Simulation summary

With r2SCAN, we obtain for Rb₃Ag₂F₆ (C2/c) a heat of formation of -2.2 eV/atom. With vdW-DF-cx, we obtain for Ca2ScO3 (P-3m1) a heat of formation of -3.1 eV/atom. Calculations on Y₃WO₇ (Cmcm) with r2SCAN+U yield a heat of formation of -3.5 eV/atom. Calculations on Hg₂BeTe₃ (Cmc2₁) with r2SCAN+rVV10 yield a heat of formation of -0.2 eV/atom. Calculations on Mg3SeS2 (P-3m1) with r2SCAN+rVV10 yield a heat of formation of -1.6 eV/atom. Calculations on NpIrSn (Amm2) with r2SCAN yield a heat of formation of -0.8 eV/atom. With r2SCAN+rVV10, we obtain for NdPdBi₂ (P4/nmm) a heat of formation of -0.8 eV/atom. Calculations on LaSnO (P4/nmm) with HSE06 yield a heat of formation of -2.3 eV/atom. With r2SCAN+rVV10, we obtain for BiInS₄ (P2/m) a heat of formation of -0.2 eV/atom. With r2SCAN+rVV10, we obtain for Pr₄SnBi₂ (I-42d) a heat of formation of -1.0 eV/atom. With r2SCAN, we obtain for NdB (Cmcm) a heat of formation of -0.4 eV/atom. With r2SCAN, we obtain for Nd₃GaO₆ (Cmc2₁) a heat of formation of -3.3 eV/atom.